{"formula": "Fe7Ni", "sg": "Cmmm", "xc": "MACE-MPA-0 (machine-learned potential)", "lowest zone-center optical phonon frequency (negative if imaginary) [cm^-1]": 137.4}